DFT results

## 4H-SiC [#186], Fe_C, 4H polytype, quasi-cubic (k) C site, charge +2, 2 unpaired electrons, Fe relaxed off the site, no free-carrier scattering, 1e20 defects/cm³
HSE06 (partly with r2SCAN force constants) + T-matrix and Boltzmann transport results
remark: the same calculation in r2SCAN missed its lab check on dopants that give free carriers; the defect's scattering is probably a little low; leaves out scattering by the defect's spin or reorientation; from a small supercell, whose images affect the defect strongly
mean phonon relaxation rate due to defect scattering at 2 THz: 0.56 ns⁻¹
mean phonon relaxation rate due to defect scattering at 3 THz: 7.1 ns⁻¹
mean phonon relaxation rate due to defect scattering at 4 THz: 130 ns⁻¹
mean phonon relaxation rate due to defect scattering at 6 THz: 100 ns⁻¹
mean phonon relaxation rate due to defect scattering at 8 THz: 170 ns⁻¹
mean phonon relaxation rate due to defect scattering at 12 THz: 150 ns⁻¹